DFT (r2SCAN) gives SrAgZnGa2 in I-4m2 a resistivity times mean free path, ρλ (along c) of 11.59 10⁻¹⁶ Ω m².
WC gives Zr6PtSi2 in P-62m, #189 a density of states within about 0.2 eV of the Fermi level of 1.032 states/eV per atom.
AM05 predicts that TiPdS2 in R-3m, #166 has a density of states within about 0.2 eV of the Fermi level of 0.611 states/eV per atom and a mean Fermi velocity of 3.377 10⁵ m/s.
HSE12 predicts that Ge4C in R3m, #160 (+2% (0001) biaxial strain) has an energy relative to the unstrained cell of 9.366 meV/atom and a mean in-plane stress, positive in tension of 3.964 GPa.
hybrid DFT (HSE06) predicts that Mg2PtAg in Cmmm, #65 has a lowest optical phonon at the zone centre (negative if imaginary) of 23.10 cm⁻¹.
r²SCAN+SOC gives MnFe2Si in Fm-3m, #225 a theoretical band gap of 0.00 eV.
hybrid DFT (HSE06) predicts that ScRh3B2 in P6/mmm, #191 has a bulk modulus of 242 GPa.
PET-OMat-S (machine-learned potential) gives AgCu2I4 in I-4, #82 a bulk modulus of 16 GPa.
PET-OMAD-S (machine-learned potential) predicts that ordered MgGe2Te1.5Se1.5 in Cm, #8 has a highest zone-centre vibration of the computed cell of 242.6 cm⁻¹.
HSE06+D3(BJ) gives ZrS3 in P21/m, #11 (+3% [010] uniaxial strain, lateral dimensions fixed) (remark: without LO-TO splitting) a highest zone-center phonon of 557 cm-1. Measurements on unstrained ZrS3 (P21/m) find a highest zone-centre phonon of 529 cm⁻¹ (298 K, Ag mode, Raman).
r²SCANh predicts that ordered GeS0.5Se1.5 in Cm, #8 has a theoretical band gap of 2.04 eV.
DFT (r2SCAN) predicts that GeC in P42/mnm has a volume of 12.5 Å³/atom.